r2SCAN+rVV10 gives perovskite-type RbNbO3 (Amm2) an E_f of -2.77 eV per atom. DFT (r2SCAN) gives Ba2YAlO5 (P21/m, No. 11) an E_f of -3.35 eV per atom. DFT (r2SCAN) gives Ti4FeB6 (Cmmm, No. 65) an E_f of -0.94 eV per atom. DFT (r2SCAN) predicts that CuFe2InTe4 (I-42m) has an E_f of -0.17 eV per atom.